Simulation summary

formula  case  method  remark  ⁶⁷Zn quadrupole coupling constant (C_Q) [MHz]
InGaZnO4 (amorphous)  Zn atom (bonded to 4 O; 3.82 Å from the defect) at an O vacancy (charge +2; the missing O was bonded to 3 In and 1 Zn; nearest metals In at 2.2 Å, Zn at 2.3 Å, In at 2.4 Å, In at 2.6 Å and Ga at 3.1 Å)  LAK on r2SCAN geometries  such values missed their lab check; a learned potential made the glass  -20.0